DFT results

At the DFT-r2SCAN level, SiGe (space group F-43m) doped with 7.3×10²⁰ cm⁻³ P occupying 3.12% of the Ge sublattice (long-range-ordered alloy, regularly spaced neutral dopants, constrained to the pristine r2SCAN cell, no SO coupling) (remark: the same calculation in HSE06 missed its lab check) shows a calculated doping-induced band gap change between the host-like band edges of -0.011 eV. At the TASK on r²SCAN geometries level, InAs (space group F-43m) doped with 2.8×10²⁰ cm⁻³ Si occupying 1.56% of the In sublattice (periodically repeated neutral impurity, at the pure host's r2SCAN+rVV10 lattice constants, SOC not included) (remark: the same calculation in HSE06 missed its lab check) shows a calculated doping-induced band gap change between the host-like band edges of -0.052 eV. According to TASK on r²SCAN geometries, GaAs (F-43m) with C on 6.25% of the As sites (1.4×10²¹ cm⁻³) (periodic array of neutral dopants, at the undoped r2SCAN lattice, no spin-orbit coupling) (remark: the same calculation in HSE06 missed its lab check) has a calculated doping-induced band gap change between the host-like band edges of -0.269 eV. At the DFT-r2SCAN level, Br-substituted β-Ga₂O₃ (C2/m, Br on O sites, Br/(Br+O) = 2.78 at.%, 1.6×10²¹ cm⁻³) (periodic array of neutral dopants, site beside 3 Ga (1 of them tetrahedral), at the undoped r2SCAN lattice, no spin-orbit coupling) (remark: the same calculation in HSE06 missed its lab check; forms that distort the whole host were lower) shows a calculated doping-induced band gap change between the host-like band edges of -0.097 eV.